Relaxed structures from a DFT study of these cases:
- N on O's site with added H near the interface of amorphous Al2O3 on amorphous InGa3Zn2O8
- N on O's site near the interface of amorphous Al2O3 on amorphous InGa3Zn2O8

They can include metastable forms and reference structures, such as a clean host or a free molecule. Learned potentials proposed many of the starting structures, and made any amorphous part.

A periodic cell (Al52Ga30HIn10NO157Zn20, charge +4), relaxed in HSE06:
271
Lattice="11 0 0 0 11 0 0 0 25.3497" pbc="T T T"
In 2.488 3.558 0.142
Ga 8.521 4.069 0.111
Ga 5.283 5.09 0.286
Zn 3.871 0.499 0.607
O 9.08 5.647 0.905
O 7.601 9.101 0.893
Ga 3.091 7.284 1.05
Ga 9.411 9.132 1.038
O 5.764 3.22 1.139
O 6.218 6.624 1.056
Zn 8.185 1.133 1.154
O 3.663 5.526 1.173
O 1.347 7.838 1.161
O 9.005 2.915 1.486
In 0.052 6.181 1.458
Zn 0.022 2.73 1.575
Zn 1.239 10.441 1.841
O 9.494 10.804 1.828
O 3.167 10.579 2.008
O 2.809 3.052 2.093
O 9.775 7.84 2.333
O 6.728 0.732 2.37
O 4.128 8.028 2.401
Zn 8.229 6.557 2.497
O 0.772 1.216 2.582
O 0.075 4.41 2.627
Ga 5.93 2.368 2.777
Ga 5.563 6.953 2.813
Zn 3.72 4.516 3.065
In 7.16 9.898 3.213
Zn 9.043 3.729 3.291
O 7.002 7.875 3.437
Ga 3.76 9.603 3.412
Ga 10.225 0.41 3.481
Ga 2.409 1.815 3.459
O 5.423 5.306 3.547
O 0.422 9.866 3.706
O 0.905 6.768 3.805
O 4.455 2.19 3.886
Ga 10.72 8.145 3.877
O 8.418 5.393 4.05
O 7.128 2.975 4.074
O 9.706 2.034 4.22
Ga 0.935 4.787 4.206
O 5.319 10.017 4.337
O 2.927 0.284 4.537
O 8.647 10.756 4.577
O 1.548 2.907 4.692
O 2.749 5.183 4.708
O 3.206 8.648 4.979
Ga 7.942 1.597 5.11
In 6.68 4.818 5.188
Ga 4.637 0.915 5.267
Zn 2.246 6.978 5.341
Zn 1.724 9.94 5.259
O 9.72 8.022 5.36
O 10.896 4.816 5.712
Zn 9.483 6.094 5.652
O 6.37 0.906 5.948
Zn 10.539 2.917 5.903
Ga 5.023 8.859 5.874
O 5.398 7.051 6.082
In 2.769 3.666 6.228
In 9.047 9.668 6.447
O 8.637 2.64 6.471
O 5.164 4.145 6.603
O 6.966 9.113 6.562
O 3.623 1.796 6.685
O 7.944 5.656 6.83
H 4.975 6.411 6.758
O 0.703 10.239 6.824
O 1.622 7.415 7.155
O 4.62 10.122 7.172
Zn 1.749 0.787 7.312
O 0.993 2.572 7.289
Zn 7.06 7.318 7.253
N 4.836 5.085 7.604
Ga 6.465 10.683 7.551
O 3.396 5.017 7.724
O 8.321 0.048 7.889
O 9.816 8.47 8.023
Ga 0.636 8.716 7.951
In 7.967 2.137 8.3
Ga 4.289 1.718 8.391
Zn 2.713 6.681 8.544
O 6.024 1.267 8.637
Zn 8.54 5.227 8.659
O 3.034 0.394 8.842
Ga 0.238 2.719 8.962
O 4.087 7.942 9.024
O 9.574 3.46 9.077
Ga 4.014 9.767 9.072
O 7.429 7.281 9.19
O 0.025 0.916 9.346
O 7.133 3.903 9.443
Ga 5.394 4.471 9.378
Ga 9.119 7.953 9.625
O 5.834 9.892 9.631
O 4.191 3.039 9.671
O 1.038 9.089 9.714
O 1.41 3.792 9.881
O 9.748 6.233 9.949
Zn 1.595 10.967 10.183
Ga 9.673 0.162 10.339
In 5.771 7.845 10.302
O 8.193 1.296 10.469
O 1.971 6.521 10.455
Zn 6.334 0.51 10.568
O 5.024 5.808 10.576
O 9.197 9.41 10.763
Ga 2.784 3.064 10.885
In 0.255 5.235 10.895
In 8.557 3.292 11.046
O 3.181 9.745 10.972
Ga 1.933 8.342 11.254
O 2.262 1.43 11.474
Ga 3.455 5.965 11.495
O 10.474 3.345 11.799
O 10.732 0.054 11.935
O 5.32 1.025 12.107
O 3.199 4.291 12.178
O 8.146 4.776 12.348
O 6.214 7.825 12.293
Zn 3.69 0.029 12.357
O 3.179 7.436 12.55
Zn 7.705 6.567 12.645
O 0.542 8.224 12.609
Ga 9.99 9.372 12.587
Ga 1.038 1.02 12.833
O 0.424 5.408 12.988
O 8.61 8.254 13.208
Al 10.811 3.812 13.476
Ga 6.3 1.605 13.557
O 6.154 3.497 13.624
O 2.163 10.801 13.605
O 8.177 1.998 13.714
Zn 4.425 4.269 13.697
Ga 6.891 8.872 13.665
Al 0.668 6.892 13.842
Al 7.846 4.027 13.948
O 0.84 2.433 13.958
O 6.608 10.613 14.097
Al 3.554 7.402 14.287
O 9.886 10.312 14.331
O 4.673 6.068 14.474
O 9.512 3.965 14.65
O 7.608 5.739 14.756
Ga 9.25 0.993 14.892
O 2.091 6.518 14.859
O 10.448 7.267 15.024
O 3.493 9.04 15
O 6.299 7.962 15.187
O 3.411 3.701 15.346
Al 2.241 10.38 15.331
O 5.554 1.611 15.354
Al 10.184 9.014 15.531
Al 5.989 6.182 15.645
Al 8.921 6.594 15.744
Al 6.409 0.152 15.78
Al 1.208 2.366 15.794
Al 2.306 5.022 15.816
O 0.764 4.138 15.93
O 2.316 1.036 16
O 10.451 1.871 16.109
O 0.757 9.621 16.079
O 8.101 0.386 16.235
Al 4.822 3.018 16.218
O 8.706 8.36 16.234
Al 9.928 3.664 16.456
O 5.898 4.448 16.491
Al 4.221 9.084 16.634
O 5.778 9.865 16.737
Al 7.014 8.475 16.771
O 9.202 5.285 16.927
O 8.192 3.002 17.022
O 4.305 7.421 17.044
O 7.05 6.579 17.181
Al 7.48 4.616 17.346
O 2.995 10.147 17.305
O 2.59 5.306 17.522
Al 8.199 1.389 17.69
O 4.37 2.171 17.683
O 1.632 2.566 17.817
Al 1.217 9.603 17.839
Al 2.809 1.061 17.855
Al 3.05 6.907 18.136
O 1.63 7.939 18.255
O 6.678 0.782 18.383
O 10.463 3.522 18.358
Al 1.344 4.33 18.425
O 7.22 8.739 18.502
O 10.526 9.173 18.529
O 1.177 0.234 18.665
O 9.55 0.901 18.721
Al 0.134 1.84 18.676
O 0.335 5.738 18.836
Al 7.529 7.018 18.927
O 7.743 4.8 19.105
Al 9.66 5.101 19.132
Al 10.989 7.487 19.11
Al 5.231 1.677 19.169
O 9.228 6.896 19.233
Al 6.595 10.201 19.379
O 3.614 0.879 19.588
Al 9.664 10.307 19.551
O 3.676 6.834 19.768
O 5.034 9.367 19.779
O 6.196 6.54 19.98
O 6.032 3.03 20.135
O 2.213 4.259 20.069
O 0.774 1.936 20.386
Al 6.373 4.822 20.424
O 8.111 10.124 20.376
Al 1.278 0.213 20.618
O 5.85 0.55 20.642
Al 5.107 7.813 20.671
Al 4.09 10.535 20.72
Al 3.177 5.561 20.825
O 0.418 7.544 20.829
O 2.395 9.831 20.789
O 9.943 4.783 20.925
O 10.703 10.49 20.947
Al 1.651 3.11 21.295
Al 6.621 1.923 21.429
O 4.689 4.873 21.478
Al 1.986 8.166 21.628
Al 0.331 5.872 21.666
O 8.328 2.217 21.92
O 6.41 8.32 21.857
Al 7.733 9.386 21.936
O 7.369 4.914 21.963
O 2.086 6.28 21.968
O 3.841 8.093 21.989
O 3.154 2.576 22.128
Al 8.891 3.955 22.073
O 0.845 4.07 22.476
O 1.426 0.617 22.605
O 9.266 8.852 22.607
Al 10.682 9.962 22.607
O 4.274 10.868 22.583
Al 4.466 3.609 22.665
O 5.809 2.498 22.884
Al 3.067 1.053 23.035
O 7.305 10.842 22.975
O 1.029 8.869 23.052
O 10.514 6.149 23.243
Al 8.536 1.135 23.375
Al 6.847 5.8 23.397
O 10.095 0.364 23.641
Al 4.391 7.878 23.611
Al 9.525 7.487 23.705
Al 5.679 10.623 23.697
O 9.391 3.903 23.788
Al 0.079 4.436 23.986
O 5.28 6.383 23.96
O 7.84 7.088 24.101
Al 0.776 0.931 24.335
O 4.294 3.819 24.422
O 5.553 9.002 24.419
O 6.854 4.442 24.63
O 2.679 1.424 24.705
O 3.014 8.06 24.706
O 7.773 1.894 24.756
Al 6.048 2.539 24.757
Al 1.227 8.684 24.83
O 5.377 0.846 24.918
O 0.454 2.6 24.979
O 10.335 8.336 25.018
O 1.064 5.095 25.282
Al 6.736 7.936 25.274
O 1.027 10.411 25.295

A periodic cell (Al52Ga30HIn10NO157Zn20, charge +4), relaxed in HSE06:
271
Lattice="11 0 0 0 11 0 0 0 25.3497" pbc="T T T"
In 2.429 3.488 0.137
Ga 8.588 4.029 0.127
Ga 5.275 5.037 0.336
Zn 3.946 0.477 0.63
O 9.105 5.617 0.92
O 7.617 9.059 0.886
Ga 9.431 9.085 1.037
O 6.218 6.585 1.071
Ga 3.114 7.258 1.076
Zn 8.215 1.107 1.172
O 5.773 3.179 1.153
O 3.661 5.499 1.218
O 1.362 7.795 1.172
O 9.021 2.877 1.521
In 0.077 6.135 1.476
Zn 0.039 2.653 1.63
Zn 1.283 10.425 1.872
O 9.468 10.741 1.884
O 3.21 10.548 2.011
O 2.82 3.013 2.103
O 6.725 0.694 2.343
O 9.796 7.804 2.334
O 4.151 7.993 2.437
Zn 8.256 6.506 2.507
O 0.103 4.361 2.638
O 0.789 1.159 2.661
Ga 5.952 2.329 2.791
Ga 5.584 6.911 2.85
Zn 3.733 4.471 3.087
In 7.172 9.848 3.142
Zn 9.076 3.657 3.32
O 7.047 7.828 3.43
Ga 3.79 9.59 3.429
Ga 10.242 0.331 3.525
Ga 2.431 1.807 3.496
O 5.458 5.242 3.551
O 0.441 9.818 3.732
O 0.898 6.72 3.798
O 4.497 2.208 3.92
Ga 10.726 8.109 3.885
O 7.173 2.881 4.101
O 8.462 5.328 4.059
Ga 0.945 4.753 4.223
O 9.712 1.945 4.266
O 5.365 9.983 4.327
O 2.989 0.295 4.555
O 8.613 10.661 4.626
O 1.556 2.898 4.723
O 2.762 5.172 4.738
O 3.171 8.667 4.988
Ga 7.952 1.493 5.152
In 6.75 4.741 5.169
Ga 4.656 0.971 5.346
Zn 2.203 6.992 5.311
Zn 1.753 10.012 5.29
O 9.717 7.94 5.355
O 10.898 4.765 5.731
Zn 9.478 6.043 5.709
O 5.293 7.074 5.834
Zn 10.558 2.861 5.901
Ga 5.003 8.923 5.876
O 6.395 0.823 6.04
H 4.54 6.513 6.063
In 2.723 3.694 6.304
In 8.851 9.468 6.431
O 8.677 2.499 6.53
O 3.707 1.926 6.695
O 5.479 4.114 6.744
O 6.821 8.973 6.767
O 0.637 10.141 6.796
O 7.944 5.645 6.87
O 1.577 7.293 7.147
O 4.52 10.161 7.182
O 0.993 2.577 7.329
Zn 6.606 6.987 7.388
O 3.666 5.242 7.487
Zn 1.399 0.693 7.564
N 5.098 5.066 7.685
Ga 6.363 10.592 7.718
Ga 0.594 8.616 7.901
O 9.769 8.443 8.024
O 8.308 10.94 8.037
In 7.762 2.258 8.287
Ga 4.175 1.698 8.421
Zn 2.755 6.667 8.527
O 5.932 1.267 8.666
Zn 8.492 5.216 8.711
O 2.898 0.408 8.876
Ga 0.156 2.74 8.971
O 4.093 7.961 8.981
O 9.507 3.466 9.117
Ga 3.876 9.779 9.102
O 10.918 0.881 9.193
O 7.325 7.212 9.241
Ga 5.354 4.438 9.488
O 7.091 3.883 9.557
Ga 9.021 7.893 9.593
O 1.111 9.051 9.617
O 5.763 9.926 9.62
Ga 9.329 0.008 9.679
O 4.096 3.052 9.68
O 1.359 3.782 9.886
O 9.713 6.229 9.964
In 5.691 7.871 10.343
Zn 1.362 10.932 10.303
O 8.119 1.278 10.387
O 1.959 6.493 10.43
Zn 6.265 0.55 10.592
O 4.96 5.818 10.62
O 9.157 9.422 10.628
Ga 2.713 3.044 10.92
In 0.212 5.233 10.911
O 3.182 9.711 10.98
In 8.581 3.185 11.12
Ga 1.913 8.322 11.214
O 2.243 1.407 11.492
Ga 3.391 5.938 11.529
O 10.49 3.359 11.841
O 10.901 10.978 11.798
O 5.285 1.058 12.132
O 3.157 4.266 12.215
Zn 3.664 0.035 12.344
O 8.145 4.798 12.304
O 6.211 7.855 12.305
Ga 10.002 9.458 12.44
O 0.515 8.219 12.531
Zn 7.747 6.613 12.578
O 3.127 7.424 12.56
Ga 1.021 0.957 12.86
O 0.45 5.416 12.994
O 8.629 8.339 13.122
Al 10.856 3.821 13.525
Ga 6.295 1.632 13.563
O 8.179 2.016 13.636
O 6.155 3.529 13.633
O 2.203 10.8 13.639
Zn 4.422 4.295 13.704
Ga 6.913 8.912 13.654
Al 0.693 6.928 13.796
Al 7.843 4.089 13.91
O 0.815 2.375 13.968
O 6.607 10.646 14.106
Al 3.558 7.42 14.286
O 9.913 10.397 14.252
O 4.697 6.102 14.449
O 9.487 3.959 14.632
O 7.638 5.796 14.723
Ga 9.261 1.052 14.855
O 2.091 6.551 14.864
O 10.46 7.322 14.96
O 3.528 9.053 15
O 6.324 8.001 15.184
O 5.57 1.648 15.367
O 3.428 3.76 15.378
Al 10.196 9.078 15.435
Al 2.279 10.396 15.354
Al 6.018 6.219 15.61
Al 8.953 6.649 15.704
Al 6.418 0.184 15.79
Al 1.21 2.371 15.789
O 0.745 4.145 15.788
Al 2.272 5.048 15.811
O 2.343 1.064 16.017
O 10.451 1.905 16.137
O 0.754 9.663 16.055
O 8.117 0.448 16.211
Al 4.847 3.065 16.223
O 8.733 8.42 16.186
Al 9.944 3.712 16.423
O 5.936 4.491 16.47
Al 4.246 9.089 16.633
Al 7.053 8.507 16.763
O 5.799 9.887 16.751
O 9.252 5.346 16.888
O 8.232 3.065 17.045
O 4.282 7.421 17.03
O 7.078 6.614 17.163
Al 7.514 4.679 17.327
O 2.997 10.143 17.289
O 2.443 5.369 17.528
Al 8.22 1.439 17.674
O 4.395 2.227 17.692
O 1.646 2.621 17.799
Al 1.201 9.643 17.816
Al 2.829 1.106 17.856
Al 3.024 6.941 18.129
O 1.577 7.95 18.233
O 6.701 0.816 18.367
O 10.539 3.643 18.351
O 7.252 8.75 18.5
O 10.517 9.25 18.524
O 1.197 0.276 18.648
Al 1.382 4.345 18.555
O 9.569 0.988 18.726
Al 0.163 1.888 18.658
Al 7.551 7.023 18.919
O 7.756 4.867 19.092
Al 10.986 7.586 19.143
Al 5.26 1.718 19.172
Al 9.665 5.107 19.192
O 9.282 6.905 19.163
O 0.441 5.749 19.314
Al 6.609 10.224 19.356
O 3.638 0.909 19.572
Al 9.683 10.391 19.552
O 3.722 6.838 19.726
O 5.039 9.393 19.746
O 6.242 6.576 20.019
O 2.384 4.19 20.069
O 6.073 3.055 20.154
O 0.816 1.984 20.364
O 8.127 10.18 20.354
Al 6.388 4.848 20.456
Al 1.303 0.256 20.621
O 5.865 0.577 20.631
Al 5.123 7.85 20.666
Al 4.119 10.569 20.705
Al 3.221 5.582 20.81
O 0.361 7.769 20.849
O 2.422 9.87 20.782
O 10.713 10.571 20.948
O 9.855 4.764 20.951
Al 1.722 3.109 21.315
Al 0.302 5.961 21.396
Al 6.637 1.931 21.457
O 4.71 4.899 21.515
Al 1.986 8.219 21.628
O 2.033 6.335 21.818
O 6.398 8.426 21.84
Al 7.748 9.443 21.912
O 8.348 2.209 21.957
O 7.363 4.896 22
O 3.847 8.072 21.989
Al 8.879 3.935 22.123
O 3.205 2.562 22.153
O 0.888 4.093 22.434
O 1.454 0.634 22.602
O 9.268 8.893 22.587
Al 10.713 9.966 22.584
O 4.311 10.857 22.57
Al 4.484 3.627 22.704
O 5.833 2.515 22.913
Al 3.103 1.032 23.042
O 7.327 10.867 22.976
O 10.543 6.254 23.073
O 1.069 8.906 23.074
Al 8.582 1.114 23.393
Al 6.868 5.755 23.454
Al 4.402 7.86 23.617
O 10.132 0.336 23.655
Al 9.523 7.521 23.658
Al 5.705 10.594 23.691
O 9.467 3.979 23.804
Al 0.101 4.705 23.831
O 5.313 6.382 23.977
O 7.862 7.073 24.092
Al 0.821 0.871 24.373
O 5.562 8.984 24.429
O 4.265 3.835 24.451
O 2.744 1.351 24.713
O 6.883 4.405 24.671
O 3.027 8.015 24.717
O 7.842 1.902 24.77
Al 6.104 2.513 24.777
Al 1.244 8.652 24.848
O 5.443 0.819 24.919
O 10.349 8.297 25.004
O 0.512 2.454 25.115
O 1.051 5.091 25.235
Al 6.732 7.891 25.277
O 1.04 10.361 25.339

A periodic cell (Al52Ga30In10NO157Zn20, charge +4, net moment 1 μB), relaxed in HSE06:
270
Lattice="11 0 0 0 11 0 0 0 25.3497" pbc="T T T"
O 0.984 10.362 0.042
In 2.321 3.552 0.148
Ga 8.556 4.052 0.114
Ga 5.244 5.053 0.301
O 7.645 9.079 0.802
Zn 3.829 1.004 0.913
O 9.072 5.647 0.897
O 6.204 6.609 0.992
Ga 3.088 7.251 1.006
Ga 9.438 9.112 1.014
Zn 8.211 1.162 1.218
O 5.774 3.219 1.216
O 3.616 5.496 1.204
O 1.375 7.851 1.182
In 0.046 6.205 1.343
O 8.978 2.963 1.564
Zn 10.975 2.712 1.754
Zn 1.285 10.414 1.909
O 9.41 10.742 1.926
O 3.016 2.786 1.976
O 4.191 8.102 2.25
O 9.825 7.824 2.318
O 3.165 10.872 2.356
O 6.79 0.78 2.472
O 0.39 4.485 2.466
Zn 8.264 6.581 2.468
O 0.76 1.169 2.684
Ga 5.581 6.977 2.726
Ga 5.925 2.377 2.888
Zn 3.716 4.432 3.01
In 7.258 9.933 3.248
Zn 8.796 3.714 3.35
O 7.015 7.909 3.354
Ga 3.888 9.544 3.37
Ga 10.227 0.38 3.538
Ga 2.475 1.67 3.529
O 5.401 5.335 3.467
O 0.443 9.82 3.707
O 0.996 6.798 3.884
Ga 10.744 8.101 3.886
O 4.45 2.04 3.971
O 8.417 5.451 4.046
O 9.647 2.059 4.164
O 7.058 3.042 4.218
Ga 0.977 4.85 4.152
O 5.374 10.048 4.353
O 1.555 2.924 4.586
O 2.825 5.133 4.693
O 8.712 10.751 4.677
O 3.291 8.634 4.902
O 2.778 0.426 5.063
Ga 7.941 1.616 5.168
In 6.605 5.2 5.188
Zn 1.739 9.784 5.225
Zn 2.411 6.942 5.337
O 9.702 7.996 5.337
Ga 4.677 0.86 5.458
O 10.924 4.784 5.652
Zn 9.526 6.084 5.692
Zn 10.598 2.876 5.802
Ga 5.177 8.805 5.848
O 5.543 7.024 5.972
O 6.46 0.866 6.073
In 2.691 3.631 6.194
In 9.144 9.644 6.512
O 8.803 2.457 6.554
O 5.298 4.234 6.667
O 7.074 9.123 6.691
O 3.838 2.012 6.791
O 0.652 10.135 6.778
O 8.005 5.651 6.867
Zn 1.896 0.724 7.012
O 1.721 7.349 7.141
O 4.671 10.107 7.119
O 1.056 2.509 7.212
Zn 6.966 7.259 7.321
N 4.86 4.827 7.72
O 3.512 4.987 7.694
Ga 6.51 10.614 7.702
Ga 0.682 8.632 7.913
O 9.868 8.338 8.013
O 8.446 10.96 8.174
In 7.96 2.141 8.339
Ga 4.292 1.709 8.505
Zn 2.801 6.666 8.554
O 6.044 1.258 8.695
Zn 8.585 5.171 8.669
O 3.014 0.361 8.752
Ga 0.261 2.647 8.873
O 4.157 7.932 8.999
Ga 4.002 9.753 9.043
O 9.616 3.423 9.109
O 10.987 0.87 9.246
O 7.413 7.214 9.23
O 7.178 3.873 9.494
Ga 5.459 4.396 9.588
Ga 9.126 7.858 9.603
O 5.849 9.902 9.604
O 1.088 9.043 9.66
O 4.222 3.005 9.811
O 1.421 3.741 9.823
Ga 9.503 0.032 9.964
O 9.763 6.167 9.973
Zn 1.515 10.956 10.095
In 5.78 7.856 10.324
O 1.997 6.492 10.438
O 8.176 1.275 10.503
Zn 6.333 0.512 10.616
O 5.01 5.805 10.624
O 9.159 9.343 10.684
Ga 2.729 3.038 10.923
In 0.285 5.178 10.893
O 3.213 9.722 10.925
In 8.668 3.202 11.108
Ga 1.939 8.342 11.227
O 2.228 1.382 11.433
Ga 3.432 5.954 11.535
O 10.724 0.004 11.773
O 10.557 3.348 11.867
O 5.289 1.005 12.129
O 3.149 4.278 12.209
Zn 3.642 0.02 12.323
O 8.123 4.753 12.305
O 6.236 7.817 12.299
Ga 9.985 9.41 12.478
Zn 7.766 6.571 12.598
O 3.163 7.443 12.558
O 0.537 8.233 12.559
Ga 0.952 0.952 12.757
O 0.457 5.419 12.989
O 8.635 8.278 13.185
Ga 6.281 1.599 13.56
O 6.131 3.494 13.624
Al 10.894 3.825 13.568
O 2.119 10.77 13.559
O 8.156 2.003 13.691
Zn 4.407 4.266 13.706
Ga 6.91 8.87 13.663
Al 0.686 6.922 13.803
O 0.81 2.325 13.944
Al 7.831 4.027 13.909
O 6.614 10.607 14.103
Al 3.559 7.416 14.297
O 9.881 10.361 14.273
O 4.678 6.074 14.444
O 9.481 3.948 14.627
O 7.619 5.751 14.726
Ga 9.244 1.018 14.877
O 2.09 6.544 14.858
O 10.454 7.287 14.98
O 3.504 9.068 14.984
O 6.295 7.965 15.184
Al 2.228 10.38 15.279
O 5.548 1.606 15.361
O 3.409 3.726 15.372
Al 10.163 9.039 15.447
Al 6.003 6.18 15.6
O 0.734 4.12 15.71
Al 8.937 6.611 15.697
Al 6.403 0.144 15.781
Al 1.208 2.34 15.758
Al 2.261 5.028 15.79
O 2.336 1.024 15.979
O 0.736 9.635 16.028
O 10.447 1.884 16.136
O 8.093 0.416 16.232
Al 4.825 3.022 16.217
O 8.703 8.373 16.196
Al 9.919 3.683 16.411
O 5.907 4.452 16.461
Al 4.205 9.09 16.633
O 5.775 9.856 16.748
Al 7.018 8.467 16.772
O 9.226 5.316 16.895
O 8.208 3.035 17.04
O 4.221 7.414 17.002
O 7.031 6.579 17.168
Al 7.48 4.647 17.323
O 2.969 10.129 17.315
O 2.4 5.346 17.509
Al 8.172 1.414 17.69
O 4.371 2.184 17.687
Al 2.812 1.066 17.83
O 1.627 2.596 17.759
Al 1.173 9.619 17.784
Al 2.981 6.922 18.114
O 1.529 7.926 18.205
O 10.526 3.626 18.321
O 6.662 0.788 18.395
Al 1.358 4.32 18.546
O 7.212 8.716 18.514
O 10.477 9.246 18.507
O 1.159 0.257 18.605
Al 0.13 1.869 18.614
O 9.537 0.976 18.723
Al 7.509 6.984 18.927
O 7.713 4.838 19.085
Al 10.942 7.578 19.117
Al 5.214 1.687 19.189
Al 9.627 5.082 19.165
O 9.245 6.88 19.15
O 0.407 5.729 19.307
Al 6.571 10.191 19.372
O 3.582 0.891 19.582
Al 9.639 10.377 19.558
O 3.685 6.811 19.707
O 4.991 9.384 19.749
O 6.19 6.536 20.018
O 2.357 4.168 20.057
O 6.032 3.016 20.173
O 0.805 1.961 20.33
O 8.084 10.19 20.372
Al 1.286 0.232 20.511
Al 6.336 4.809 20.459
O 5.798 0.55 20.661
Al 5.094 7.836 20.653
Al 4.094 10.564 20.743
Al 3.184 5.566 20.806
O 0.33 7.77 20.814
O 2.39 9.875 20.801
O 9.811 4.726 20.918
O 10.698 10.586 20.923
Al 1.685 3.091 21.298
Al 0.259 5.96 21.333
Al 6.581 1.895 21.495
O 4.651 4.849 21.522
Al 1.935 8.211 21.628
O 1.985 6.324 21.799
O 6.391 8.405 21.81
O 8.293 2.192 21.984
O 7.32 4.874 21.988
O 3.812 8.065 21.962
Al 7.699 9.48 21.954
Al 8.835 3.917 22.105
O 3.127 2.511 22.182
O 0.833 4.071 22.401
O 9.261 9.015 22.622
Al 10.755 10.109 22.606
O 4.238 10.859 22.634
O 1.323 0.571 22.695
Al 4.419 3.581 22.723
O 5.778 2.486 22.948
O 10.475 6.275 22.99
O 7.221 10.902 23.024
Al 2.982 0.987 23.095
O 1.021 8.907 23.07
Al 8.505 1.125 23.444
Al 6.841 5.762 23.427
Al 9.515 7.58 23.6
Al 4.388 7.875 23.584
O 10.059 0.384 23.741
O 9.426 4 23.789
Al 0.047 4.751 23.76
Al 5.603 10.662 23.811
O 5.276 6.378 23.934
O 7.85 7.09 24.028
O 5.532 8.993 24.415
Al 0.743 0.918 24.477
O 4.221 3.819 24.477
O 2.63 1.387 24.749
O 6.842 4.416 24.663
O 2.99 8.008 24.665
O 7.789 1.931 24.822
Al 6.049 2.534 24.825
Al 1.221 8.67 24.833
O 10.355 8.234 25.014
O 5.329 0.877 25.053
O 1.05 5.184 25.107
O 0.42 2.499 25.216
Al 6.744 7.926 25.218
